[GGA-PBEsol] Sc-Ag-Hg-In compound Sc4AgHg2In (R-3m): DOS within ~0.2 eV of E_F = 1.102 states/eV per atom
[r²SCAN] ordered ZnSn0.5Ge0.5As2 (Ama2): mass per unit volume = 5.366 g/cc, nearest-neighbor distance averaged over all atoms = 2.453 angstrom, a-axis length = 8.173 angstrom, lattice parameter b = 8.150 angstrom, length of lattice vector c = 11.55 angstrom
[MACE-MPA-0 (machine-learned potential)] tantalum tungsten sulfide (TaW2S6) (Cm) (remark: doubtful: it includes the strain energy of another functional's geometry): formation energy per atom = -0.88 eV atom⁻¹
[GGA-PBEsol] post-aragonite CaCO3, pressurized to 6 GPa: calculated minimum direct energy gap = 4.400 eV
[HSE] beta-CsPbBr3, under uniaxial strain of -2% in the [100] direction: calculated minimum direct energy gap = 2.497 eV, energy relative to the unstrained structure = 0.722 meV/atom, uniaxial stress (+ tensile, − compressive) = -0.265 GPa
[r²SCAN+rVV10] rhodium telluride (Rh3Te4) (R-3m): calculated bandgap = 0.00 eV; vs experiment: Rh3Te4 (Cr3S4 type, C2/m): band gap 0 eV (metallic, no gap)
[TM] UIrGa5 (P4/mmm), +1.5% uniaxial strain along [100]: DOS within ~0.2 eV of E_F = 0.510 states/eV per atom
[r²SCAN+rVV10] In2B2N3P (R3m): formation energy per atom = -0.07 eV atom⁻¹
[r²SCAN] cubic perovskite PbSnO3 (Pm-3m) (remark: doubtful): hole conductivity effective mass (directional harmonic mean) = 1.432 m_0
[HSE06+D3] PSF3 (Pmn2_1), pressurized to 4 GPa: calculated minimum direct energy gap = 6.260 eV, hole conductivity effective mass (directional harmonic mean) = 1.505 m_0
[r²SCAN+D3(BJ)] As2Te5 (C2/m), -1% biaxial strain in the (100) plane: DOS within ~0.2 eV of E_F = 0.072 states/eV per atom
[r²SCAN] Co-Ru-Cu compound CoRuCu16 (C2/m): calculated bandgap = 0.00 eV
[HSE] Sr-Li-Pt compound SrLi2Pt (Cmcm): lowest optical phonon frequency at Γ (imaginary shown as negative) = 39.04 cm^-1
[r²SCAN] SrPd2AsP3 (Imm2), +1.6% biaxial strain parallel to (010), zero out-of-plane strain: DOS within ~0.2 eV of E_F = 0.189 states/eV per atom, energy relative to the unstrained structure = 6.811 meV/atom, average in-plane normal stress (+ tensile, − compressive) = 3.178 GPa
[r²SCAN+D3(BJ)] hafnium nickel bismuth antimonide (Hf4Ni4BiSb3) (Fmm2): a-axis length = 6.369 angstrom, lattice parameter b = 8.012 angstrom, length of lattice vector c = 19.55 angstrom, mass per unit volume = 10.14 g/cc, nearest-neighbor distance averaged over all atoms = 2.566 angstrom
[SevenNet-l3i5 (machine-learned potential)] Hf3Sn2 (P4/mbm) (remark: without LO-TO splitting): ω_max(Γ) = 212 cm^-1